Simulation summary

Cu(O₂)F₂ (No. 12) was studied in HSE06, where its calculated VBM–CBM gap equals 3.83 eV.